[DFT (PBE)] LaHfPt2 intermetallic in Amm2, orthorhombic (remark: doubtful: it includes the strain energy of another functional's geometry): formation energy = -0.9 eV per atom
[PBE+U] Fe6NbPb4O16 (iron niobium lead oxide) in C2, monoclinic: formation energy = -1.7 eV per atom
[SevenNet-l3i5 (machine-learned potential)] LaAg2 in Imma: formation energy = -0.3 eV per atom
[MS2] zinc blende SiGe (remark: doubtful: it includes the strain energy of another functional's geometry): formation energy = 0.0 eV per atom
[MACE-MPA-0 (machine-learned potential)] SnPt2S3Se3 in P3m1, trigonal (remark: doubtful: it includes the strain energy of another functional's geometry): formation energy = -0.3 eV per atom
[PBE+D3(BJ)] Ga6N5P in P3m1, trigonal: formation energy = -0.4 eV per atom
[r2SCAN meta-GGA] wurtzite GaSb in P63mc, hexagonal (remark: doubtful: it includes the strain energy of another functional's geometry): formation energy = -0.2 eV per atom; vs lab value: GaSb (F-43m): formation enthalpy -41.8 kJ/mol (298 K)
[PW91] Ta2NbMoCo8 intermetallic in P3m1, trigonal (remark: doubtful: it includes the strain energy of another functional's geometry): formation energy = -0.2 eV per atom
[DFT (PBEsol)] InOF in Fddd (remark: doubtful: it includes the strain energy of another functional's geometry): formation energy = -2.0 eV per atom
[SevenNet-l3i5 (machine-learned potential)] Fe4Ni3 in Immm: formation energy = -0.1 eV per atom
[MACE-MPA-0 (machine-learned potential)] Zr2Cd in I4/mmm: formation energy = -0.1 eV per atom
[PBE+U] Cr8Ag5O16 in P-1: formation energy = -1.7 eV per atom
[DFT (PBEsol)] Eu2AgCuAs2 (europium silver copper arsenide) in P-6m2, hexagonal: formation energy = -0.8 eV per atom
[DFT (PBEsol)] InGa2P2As in I-4m2, tetragonal: formation energy = -0.3 eV per atom
[DFT-LDA] ScLa2InO6 (scandium lanthanum indium oxide) in R3, rhombohedral: formation energy = -3.3 eV per atom
[rev-vdW-DF2] GaB5N3P3 in P-6m2, hexagonal: formation energy = 0.1 eV per atom